Computed values

crystal & space group & theory & remark & formation energy [eV per atom] \\
\hline
Sn$_6$Au$_3$NiPd$_2$ & C2/m & DFT-HSE06 & doubtful: it includes the strain energy of another functional's geometry & -0.34 \\
Bi$_3$Sb$_3$S$_4$Te$_5$ & P1 & BEEF-vdW & doubtful: it includes the strain energy of another functional's geometry & -0.20 \\
HgMg$_3$Te$_3$Se & R3m & DFT-r2SCAN & - & -0.90 \\
NbLa$_3$O$_7$ & Cmcm & SevenNet-0 (machine-learned potential) & - & -3.32 \\
Ru$_{2}$IrRhCo$_{5}$Pt & Cm, monoclinic & DFT-r2SCAN & doubtful: it includes the strain energy of another functional's geometry & 0.11 \\
ZnCaBa$_4$ & P4/mmm & DFT-HSE06 & doubtful: it includes the strain energy of another functional's geometry & -0.04 \\
ordered Pd$_4$Te$_{0.5}$S$_{0.5}$ & P$\bar{4}$ & DFT-HSE06 & - & -0.37 \\
Sn$_2$HfSiO$_8$ & Immm & r2SCAN+D3(BJ) & - & -2.53 \\